Simulation summary

orthorhombic PtPd2ReO6 (Cmmm) was studied in PBEsol+SOC, where its electronic density of states near the Fermi level (within about 0.2 eV) equals 0.614 states/eV per atom. Within OFR2, Sc3Bi2Se (Immm) is found to have an electronic density of states near the Fermi level (within about 0.2 eV) of 0.416 states/eV per atom. Within LDA, Mg2SnGeSe6 (R3) is found to have an electronic density of states near the Fermi level (within about 0.2 eV) of 0.129 states/eV per atom. monoclinic MoW2Nb3 (P2/m) was studied in HSE06, where its electronic density of states near the Fermi level (within about 0.2 eV) equals 0.592 states/eV per atom. Within LDA, BaLaZn2Sb2 (P-3m1) is found to have an electronic density of states near the Fermi level (within about 0.2 eV) of 0.602 states/eV per atom. Within WC, cubic CuPd2Zn (Fm-3m) (-0.8% biaxial strain in the (110) plane) is found to have an electronic density of states near the Fermi level (within about 0.2 eV) of 0.174 states/eV per atom and a ⟨vF⟩ of 9.493 10⁵ m/s. Within HSE06+D3(BJ), triclinic AuZrCl6 (P-1) (-2% biaxial strain in the (010) plane) is found to have an electronic density of states near the Fermi level (within about 0.2 eV) of 0.516 states/eV per atom, a strain energy of 4.890 meV/atom and a mean in-plane stress σ∥ (positive = tensile) of -1.625 GPa. orthorhombic AuY2Ge (Amm2) was studied in AM05, where its electronic density of states near the Fermi level (within about 0.2 eV) equals 0.507 states/eV per atom and its ⟨vF⟩ equals 3.402 10⁵ m/s. cubic AlLu3C (Pm-3m) (on the lattice of Y3AlC) was studied in HSEsol, where its electronic density of states near the Fermi level (within about 0.2 eV) equals 0.097 states/eV per atom. Within HSE06, orthorhombic ruthenium diboride (Pmmn) (-0.5% biaxial strain in the (100) plane) is found to have an electronic density of states near the Fermi level (within about 0.2 eV) of 0.121 states/eV per atom, a strain energy of 0.971 meV/atom and a mean in-plane stress σ∥ (positive = tensile) of -3.507 GPa. hexagonal ZnHf4C2P (P-6m2) was studied in MS0, where its electronic density of states near the Fermi level (within about 0.2 eV) equals 0.487 states/eV per atom. orthorhombic GaIrRuCa2Si (Pmm2) (+6.75% shear strain between [010] and [100]) was studied in PBEsol, where its electronic density of states near the Fermi level (within about 0.2 eV) equals 0.325 states/eV per atom, its strain energy equals 21.73 meV/atom and its shear stress component equals 5.088 GPa. orthorhombic WVN (Imma) was studied in PBEsol, where its electronic density of states near the Fermi level (within about 0.2 eV) equals 0.468 states/eV per atom, its VRH shear modulus G equals 155.2 GPa, its Hill-averaged Young's modulus equals 395.2 GPa, its direction-averaged Drude plasma frequency equals 3.733 eV, its direction-averaged ρλ equals 13.88 10⁻¹⁶ Ω m² and its Poisson's ratio (Hill) equals 0.273. Within HSEsol, B2 MnNi is found to have an electronic density of states near the Fermi level (within about 0.2 eV) of 0.130 states/eV per atom, a spin polarization P close to the Fermi level of 100 % and a maximum atom-resolved spin moment of 4.030 μ_B. Within AM05, T′-La2CuO4 (I4/mmm) (+2% biaxial strain in the (110) plane) is found to have an electronic density of states near the Fermi level (within about 0.2 eV) of 0.140 states/eV per atom. Within LAK, rhombohedral Zr2CdN (R-3m) is found to have an electronic density of states near the Fermi level (within about 0.2 eV) of 0.411 states/eV per atom and a ⟨vF⟩ of 4.654 10⁵ m/s. Within HISS, tetragonal indium (I4/mmm) (+1.5% biaxial strain in the (100) plane) is found to have an electronic density of states near the Fermi level (within about 0.2 eV) of 0.369 states/eV per atom and a ⟨vF⟩ of 18.01 10⁵ m/s. Within PBEsol, orthorhombic Pd3Pt (Pmm2) is found to have an electronic density of states near the Fermi level (within about 0.2 eV) of 2.175 states/eV per atom, a ⟨vF⟩ of 2.231 10⁵ m/s, a direction-averaged Drude plasma frequency of 5.839 eV and a direction-averaged ρλ of 4.865 10⁻¹⁶ Ω m². tetragonal Ge2SiC (P-4m2) (+2.25% uniaxial strain along [110]) was studied in LDA, where its electronic density of states near the Fermi level (within about 0.2 eV) equals 0.062 states/eV per atom, its strain energy equals 3.579 meV/atom and its tension-positive uniaxial stress equals 3.442 GPa. Within r2SCAN, tetragonal tricopper antimonide (I4/mmm) is found to have an electronic density of states near the Fermi level (within about 0.2 eV) of 0.350 states/eV per atom, a ⟨vF⟩ of 8.898 10⁵ m/s, a direction-averaged Drude plasma frequency of 7.745 eV, a Drude plasma frequency for light polarized in the basal plane of 7.742 eV, an unscreened plasma frequency along c of 7.751 eV and a direction-averaged ρλ of 8.170 10⁻¹⁶ Ω m². Within HSE06, Pt2Mo-type Ni2V (Immm) is found to have an electronic density of states near the Fermi level (within about 0.2 eV) of 0.584 states/eV per atom and a ⟨vF⟩ of 5.136 10⁵ m/s. orthorhombic CuRh (Amm2) was studied in AM05, where its electronic density of states near the Fermi level (within about 0.2 eV) equals 1.340 states/eV per atom. Within WC, hexagonal ZnAuCe2Si2 (P-6m2) is found to have an electronic density of states near the Fermi level (within about 0.2 eV) of 2.470 states/eV per atom, a spin polarization P close to the Fermi level of 46.17 % and a maximum atom-resolved spin moment of 0.534 μ_B. Sr2RuRhSi2 (P-4m2) was studied in LDA, where its electronic density of states near the Fermi level (within about 0.2 eV) equals 0.573 states/eV per atom. Within r²SCAN+SOC, orthorhombic Mo2ZrTaP4 (Amm2) is found to have an electronic density of states near the Fermi level (within about 0.2 eV) of 0.304 states/eV per atom. orthorhombic SnTi3 (Pmmn) was studied in r²SCAN+D3(BJ)+SOC, where its electronic density of states near the Fermi level (within about 0.2 eV) equals 1.006 states/eV per atom. GaAl3N3As (P3m1) (-0.8% biaxial strain in the (0001) plane) was studied in LDA, where its electronic density of states near the Fermi level (within about 0.2 eV) equals 0.159 states/eV per atom, its strain energy equals 1.243 meV/atom and its mean in-plane stress σ∥ (positive = tensile) equals -1.818 GPa. Within OFR2, tetragonal Pt3Hf2Ca (P4/mmm) is found to have an electronic density of states near the Fermi level (within about 0.2 eV) of 0.582 states/eV per atom. Within LDA, Ti2SSeTe2 (P3m1) (-1.2% biaxial strain in the (0001) plane) is found to have an electronic density of states near the Fermi level (within about 0.2 eV) of 0.476 states/eV per atom, a strain energy of 2.440 meV/atom and a mean in-plane stress σ∥ (positive = tensile) of -1.473 GPa. cubic Mo4TiSc (F-43m) was studied in PBEsol, where its electronic density of states near the Fermi level (within about 0.2 eV) equals 0.768 states/eV per atom, its VRH shear modulus G equals 62.25 GPa, its Hill-averaged Young's modulus equals 168.3 GPa, its elastic tensor component C11 equals 255.6 GPa, its elastic tensor component C12 equals 156.9 GPa and its elastic tensor component C44 equals 72.69 GPa. Within r²SCAN+SOC, tetragonal PdIrZr6 (I4/mmm) is found to have an electronic density of states near the Fermi level (within about 0.2 eV) of 0.875 states/eV per atom. orthorhombic ZrHf2N (Cmmm) (+1.2% uniaxial strain along [010]) was studied in HSE06, where its electronic density of states near the Fermi level (within about 0.2 eV) equals 0.313 states/eV per atom, its ⟨vF⟩ equals 5.124 10⁵ m/s, its strain energy equals 1.800 meV/atom and its tension-positive uniaxial stress equals 2.678 GPa.